Simulation summary

Within DFT (r2SCAN), MgPd₆Au (P4/mmm) is found to have an elastic stiffness C11 of 255 GPa, an elastic stiffness C12 of 93.1 GPa, an elastic stiffness C13 of 140 GPa, an elastic stiffness C33 of 195 GPa, an elastic stiffness C44 of 64.2 GPa and an elastic stiffness C66 of 21.1 GPa. Within DFT (r2SCAN), CaFeAl9 (P63/mmc) is found to have an elastic stiffness C11 of 90.7 GPa, an elastic stiffness C12 of 69.4 GPa, an elastic stiffness C13 of 61.9 GPa, an elastic stiffness C33 of 169 GPa and an elastic stiffness C44 of 57.8 GPa.